First-principles data

Calculations on the (101) surface of PrAg8Al4 (I4/mmm) with r²SCAN yield an E_surf of 1.13 J m-2. With r²SCAN, we obtain for the tetragonal Zr₂Ru₅SiB₂ (101) surface (P4/mbm) an E_surf of 2.92 J m-2. With r²SCAN, we obtain for the tetragonal Ta₈Rh (110) surface (I4/mmm) an E_surf of 2.52 J m-2. With RPBE, we obtain for the triclinic Cu₂₁Ag₁₉ (011) surface (P1) an E_surf of 0.75 J m-2. Calculations on the hexagonal NaMo₃Te₃ (123̄0) surface (P6₃/m) with r2SCAN+rVV10 (remark: perhaps lowered by a distortion) yield an E_surf of 0.32 J m-2. With r²SCAN, we obtain for the tetragonal Rb₂AgIn₇ (113) surface (P4̄m2) an E_surf of 0.46 J m-2. With r²SCAN, we obtain for the monoclinic InGa₇Al₂₄N₃₂ (100) surface (Cm) an E_surf of 2.14 J m-2. With r²SCAN, we obtain for the (10-10) surface of Zr6NiSn2 (P-62m) (no spin) an E_surf of 1.78 J m-2. With RPBE, we obtain for the (10-13) surface of PtCd2In (P63/mmc) (remark: perhaps lowered by a distortion) an E_surf of 0.60 J m-2. With r²SCAN, we obtain for the orthorhombic BaB₄S₇ (110) surface (Pmn2₁) an E_surf of 0.43 J m-2. Calculations on the orthorhombic Sc₃Mg₂Os (001) surface (Cmmm) with r²SCAN yield an E_surf of 0.94 J m-2. Calculations on the (0001) surface of ThSc2Fe9 (R-3m) with r²SCAN yield an E_surf of 1.97 J m-2. Calculations on the orthorhombic Ba₃SiS₅ (010) surface (Pnma) with r2SCAN+rVV10 yield an E_surf of 0.59 J m-2. Calculations on the triclinic ordered Ba₁.₅Sr₀.₅CaWO₆ (001) surface (P1) with r²SCAN yield an E_surf of 1.14 J m-2. With r²SCAN, we obtain for the cubic IrZn₃ (111) surface (Pm3̄m) an E_surf of 1.09 J m-2. With r2SCAN+rVV10, we obtain for the hexagonal K₆BeO₄ (101̄0) surface (P6₃mc) (remark: perhaps lowered by a distortion) an E_surf of 0.39 J m-2. With r²SCAN, we obtain for the Nb₂Ni₃Si Laves phase (202̄1) surface an E_surf of 2.57 J m-2. With r2SCAN+U, we obtain for the (11-1) surface of BiMnO(AsO4) (P-1) an E_surf of 0.59 J m-2. With r²SCAN, we obtain for the L12 Ni₃Sn (221) surface (no spin) an E_surf of 1.79 J m-2. Calculations on the (11-2) surface of CoNi7Si8 (P-1) (no spin) with PBEsol yield an E_surf of 2.21 J m-2. Calculations on the (110) surface of FeNi2 (Immm) with r²SCAN yield an E_surf of 2.19 J m-2. With r²SCAN, we obtain for the monoclinic Zn₁₆Ti₇SnO₃₂ (110) surface (C2/m) an E_surf of 1.31 J m-2. With r²SCAN, we obtain for the monoclinic SbAs₂Se₆ (201̄) surface (C2/c) an E_surf of 0.11 J m-2. With r²SCAN, we obtain for the cubic WSi (110) surface (P2₁3) an E_surf of 2.34 J m-2. With r2SCAN+rVV10, we obtain for the monoclinic SbAsTe₃ (201) surface (C2/m) an E_surf of 0.22 J m-2. Calculations on the hexagonal CaIn₂P₂ (202̄1) surface (P6₃/mmc) with r²SCAN (remark: may be polar) yield an E_surf of 0.84 J m-2. With r²SCAN, we obtain for the orthorhombic FeSiB (131) surface (Cmcm) an E_surf of 0.95 J m-2. Calculations on the V₂AlC MAX phase (202̄1) surface (P6₃/mmc) with r²SCAN yield an E_surf of 2.44 J m-2. With r²SCAN, we obtain for the orthorhombic ordered Rb₂Mg₀.₁₂₅Hg₀.₈₇₅F₄ (201) surface (Pmmm) an E_surf of 0.29 J m-2. With r²SCAN, we obtain for the orthorhombic PbIn₂S₄ (301) surface (Pnma) an E_surf of 0.44 J m-2. With r²SCAN, we obtain for the orthorhombic Nb₅InC₂ (001) surface (Immm) an E_surf of 2.00 J m-2. Calculations on the rhombohedral PbMgF₆ (0001) surface (R3̄) with r²SCAN yield an E_surf of 0.59 J m-2.